S substituting for Cu at the (211) twin boundary in θ-CuAl2, substituting for Cu 0.7 Å from the boundary plane, one solute atom per 0.74 nm²
functional: r²SCAN
remark: not checked against measurements
segregation energy from its most stable form, off the lattice sites beside an empty Cu site, in bulk CuAl2 (negative if bound): -0.21 eV

S substituting for Cu at the coincidence interface of Al-terminated θ-CuAl2(001) with two sheets of graphene, 1 solute per 1.08 nm², 3:20 surface-cell coincidence, twist 15°, graphene strain 3.5% and -0.4%
functional: rev-vdW-DF2
remark: not checked against measurements; an idealized interface, with no sites tried inside the graphene; the solute relaxes over 1 Å off that site
segregation energy from its most stable form, off the lattice sites beside an empty Cu site, in bulk CuAl2 (negative if bound) (most stable site): -1.52 eV

S-for-Cu substitution at the metastable form of the commensurate interface of Al-terminated θ-phase CuAl2(001) with N-terminated WC-structured TaN(0001), areal solute density 1/1.08 nm⁻², commensurate 3:15 surface cells, θ = 15°, ε(TaN) = 0.1%, -3.7%
functional: PBEsol
remark: not checked against measurements; an idealized interface, with no sites tried inside the TaN; the clean interface may be only metastable; a lower structure may exist; the solute relaxes over 1 Å off that site
segregation energy from its most stable form, off the lattice sites beside an empty Cu site, in bulk CuAl2 (negative if bound) (most stable site): -1.86 eV